| Formula | Symmetry | System | Functional | Remark | Result |
|---|---|---|---|---|---|
| In$_{4}$AlP$_{2}$Sb$_{3}$ | P1, triclinic | neutral vacant antimony site (site 3 of 3), 30-atom cell, from the pure elements | PBEsol+D3(BJ) | doubtful: it includes the strain energy of another functional's geometry | defect formation energy 2.5 eV |
| Eu$_{2}$PI | R$\bar{3}$m, rhombohedral | (11$\bar{2}$0) slab, 4.3 Å film | DFT-r2SCAN | - | net magnetic moment μ 3.5 Bohr magnetons per atom |
| In$_{3}$Al$_{2}$GaP$_{6}$ | Cm, monoclinic | - | DFT-PBEsol | - | static dielectric constant 13 |
| Na2Ti6O13 | C2/m | neutral O vacancy (site 1 of 7), 42-atom cell | PBEsol+DMFT | - | maximum long-time d-shell magnetic moment in the paramagnetic phase 0.828 μB; maximum instantaneous local moment of a d shell 1.381 μB |
| HfTiGe$_{4}$ | C2/m, monoclinic | - | HSEsol | - | DOS within ~0.2 eV of E$_{F}$ 0.395 states/eV per atom |
| Bi$_{2}$Sb$_{4}$SeTe$_{8}$ | C2/m, monoclinic | nanosheet, 2 layers | PBEsol+D3(BJ) | - | EA 4.5 eV |
| MnAl$_{2}$ | Cmcm, orthorhombic | lead replacing aluminum (next to 6 Al and 6 Mn), 1 in 24 | DFT-PBEsol | not the ground state | energy of substitution 2.3 eV |
| Ti$_{2}$Pd$_{9}$Al | P4/mmm, tetragonal | zinc replacing aluminum, 1 in 4 | BEEF-vdW | - | DOS within ~0.4 eV of E$_{F}$ 0.502 states/eV per atom |
| NiAgAl2 | P4/mmm | Co substituting for Ni, 1 in 8 | DFT-r2SCAN | - | unit cell dimension a 2.875 angstrom; lattice parameter c 6.728 angstrom; mean dopant–neighbour distance over the 8 closest atoms 2.462 angstrom; relative change in volume per atom -0.113 % |
| Pd$_{3}$CuIn$_{2}$ | P4/mmm, tetragonal | - | DFT-r2SCAN | - | DOS within ~0.2 eV of E$_{F}$ 0.364 states/eV per atom |
| UCoGa$_{5}$ | P4/mmm, tetragonal | iridium replacing cobalt, 1 in 4 | TM | - | DOS within ~0.4 eV of E$_{F}$ 0.861 states/eV per atom |
| Ru$_{3}$Rh$_{2}$CoAl$_{6}$ | Immm, orthorhombic | (001) slab, 18.8 Å film | HSE03 | doubtful: it includes the strain energy of another functional's geometry | surface formation energy 2.4 J/m2 |
| Ba$_{2}$MgAsSb | Cmc2$_{1}$, orthorhombic | - | PET-MAD-S 1.6 (machine-learned potential) | - | compression modulus 33 GPa |
| Sc$_{3}$Zn$_{4}$Si$_{2}$ | P31m, trigonal | indium replacing silicon, 1 in 6 | rev-vdW-DF2 | - | DOS within ~0.4 eV of E$_{F}$ 0.356 states/eV per atom |
| LiBa2AlS4 | P21/m | (100) surface, 13.7 Å film | r2SCAN+D4 | - | surface formation energy 0.7 J/m2 |
| TaMo2Se6 | Cm | sheet, 2 layers | HSE06+D3(BJ) | - | DOS within ~0.2 eV of E$_{F}$ 0.324 states/eV per atom |